| Formula | Case | Functional | Remark | Binding energy (positive if bound) relative to interstitial F 5.1 Å into the amorphous HfO2 (Fermi level at the VBM of monolayer WS2) [eV] | Binding energy (positive if bound) relative to interstitial F 5.1 Å into the amorphous HfO2 (Fermi level at mid-gap of monolayer WS2) [eV] | Binding energy (positive if bound) relative to interstitial F 5.1 Å into the amorphous HfO2 (Fermi level at the CBM of monolayer WS2) [eV] |
|---|---|---|---|---|---|---|
| near-interface V_O–F defect in an a-HfO2/ML WS2 stack | 1.1 angstroms inside the HfO2 (amorphous) from interface 1 | r2SCAN+rVV10 | one site in one model; the defect moves or rebonds away from this site; a lower structure may be missing; not checked against measurements | 1.84 | 1.84 | 1.84 |